Computed values

According to OFR2, a neutral Pt monovacancy (next to 4 Cu and 8 Pt) in L13 Pt3Cu (Pt-rich limit, 32-atom supercell) (remark: doubtful: it includes the strain energy of another functional's geometry) has an energy of formation of 1.6 eV.